{"compound": "Y6S5", "space_group": "C2/m", "method": "r²SCAN", "CIELAB lightness": 84, "color coordinate a*": 0.00, "b*": 14, "chroma in the CIE L*a*b* colour space": 14}
{"compound": "RbAu3Tl4", "space_group": "P4/mmm", "method": "r²SCAN", "CIELAB lightness": 77, "color coordinate a*": 4, "b*": -3, "chroma in the CIE L*a*b* colour space": 5}
{"compound": "Mn₄InGeC₂", "space_group": "P-6m2, no. 187", "method": "r²SCAN", "CIELAB lightness": 78, "color coordinate a*": 1, "b*": 3, "chroma in the CIE L*a*b* colour space": 3}
{"compound": "Mn₂TiSb", "space_group": "Fm-3m, no. 225", "method": "r²SCAN", "CIELAB lightness": 79, "color coordinate a*": -1, "b*": 4, "chroma in the CIE L*a*b* colour space": 4}
{"compound": "CoCuSb", "space_group": "P4/nmm, no. 129", "method": "r²SCAN", "CIELAB lightness": 73, "color coordinate a*": 1, "b*": -5, "chroma in the CIE L*a*b* colour space": 5}
{"compound": "Y₅PdAu₄", "space_group": "P4/mmm, no. 123", "method": "r²SCAN", "CIELAB lightness": 67, "color coordinate a*": 16, "b*": 9, "chroma in the CIE L*a*b* colour space": 18}
{"compound": "MoPd₂Au", "space_group": "R-3m, no. 166", "method": "r²SCAN", "CIELAB lightness": 83, "color coordinate a*": 2, "b*": 1, "chroma in the CIE L*a*b* colour space": 2}
{"compound": "Ag₄AuIn", "space_group": "C2/m, no. 12", "method": "r²SCAN", "CIELAB lightness": 89, "color coordinate a*": 4, "b*": 6, "chroma in the CIE L*a*b* colour space": 8}